First-principles data

According to r²SCAN, Ac4FeOS6 [Cm] has a 2p-projected electron count per O site in the occupied bands of 4.6, a VBM-referenced center of mass of the occupied O 2p partial DOS of -3.74 eV, a 3p-projected electron count per S site in the occupied bands of 4.6 and a VBM-referenced center of mass of the occupied S 3p partial DOS of -2.57 eV. At the r²SCAN level, SnVS2 [R-3m, No. 166] shows a mean atomic volume of 20.6 Å3/atom. At the r2SCAN+rVV10 level, the Mössbauer signal from 119Sn nuclei in Ag2HgSnTe2S2 [C2, No. 5] shows a tin isomer shift referenced to SnO2 or CaSnO3 of 1.73 mm/s, a ΔEQ(Sn) of 0.10 mm/s, an electric field gradient Vzz at Sn of -1.04 ×10²¹ V/m² and a Sn-site field-gradient asymmetry parameter of 0.79. According to r2SCAN+U, PuTa2O7 [C2/m] has a mean Pu Bader volume of 15.4 Å³, a mean Ta Bader volume of 9.0 Å³ and a mean O Bader volume of 12.5 Å³. At the r²SCAN level, Cu2Au8Al3 [Cmmm, No. 65] shows a mean Cu Bader volume of 11.4 Å³, a mean Au Bader volume of 22.7 Å³ and a mean Al Bader volume of 6.0 Å³. At the r2SCAN+rVV10 shifted to the HSE06 gap level, CsAgCeBr6 [P-31c, No. 163] shows a n(E ⊥ c) at 589 nm of 3.11 and a refractive index at 589 nm for light polarized along c of 2.14. At the r2SCAN+rVV10 level, C18H28MnN6O2S2 [P-1, No. 2] shows a me* (DOS) of 4.2 m0, an effective density of states for electrons at T = 300 K of 2.2e+20 cm^-3, an energy difference from the first conduction band to the next with the same spin of 0.21 eV, an absolute energy difference between the majority- and minority-spin conduction band edges of 0.25 eV, a density-of-states mass md* for holes of 12 m0 and an effective DOS Nv (T = 300 K) of 1e+21 cm^-3. At the r²SCAN level, Fe4Rh5Au [P4/mmm, No. 123] shows a volume-normalised absorption cross-section of a small spherical particle in water over 400–700 nm of 10 μm²/μm³ and a volume-normalised absorption cross-section of a small spherical particle in water over 700–1350 nm of 3.8 μm²/μm³. At the r²SCAN level, ErCoSi [Pnma, No. 62] (remark: 4f moments left out) shows a d ln M/d ln V of 3.97 and a bulk modulus B of 107 GPa. According to r²SCAN, Hf3NiRu2GaAl2 [Amm2, No. 38] has a reflectivity at 450 nm of 53 %, a reflectivity at 550 nm of 50 %, a reflectivity at 633 nm of 55 % and a reflectivity at 650 nm of 55 %. At the r²SCAN level, Mn2GaCr3Se8 [R-3m] shows a bandgap pressure coefficient αP of -8.8 meV/GPa, a calculated slope of Eg versus the natural logarithm of volume of 0.63 eV, a calculated change in the smallest direct energy gap per unit volumetric strain of 0.63 eV, a d ln M/d ln V of 0.34 and a bulk modulus B of 72.0 GPa. According to r²SCAN, Ba2Au4AlGe3 [P-4m2] has a D(EF) of 0.41 per eV per atom.